{"compound": "rhombohedral Mg3Ti5C2O4", "space_group": "R3m", "method": "DFT-r2SCAN", "remark": "the magnetic order is undecided", "net magnetic moment [μB/atom]": 0.0}
{"compound": "cubic Ca3AsBr3", "space_group": "Pm-3m", "method": "DD-RSH-CAM with spin-orbit coupling", "calculated band gap [eV]": 3.2}
{"compound": "trigonal KGaSbH", "space_group": "P3m1", "system": "temperature: 600, bands: hse06, carriers: electrons, doping: 19", "method": "strained cells' levels (r2SCAN, without spin-orbit coupling)", "electrons' deformation potential [eV]": 6.6}
{"compound": "K3Cu3As2", "space_group": "R-3m", "method": "r2SCAN+rVV10", "formation energy [eV/atom]": -0.4}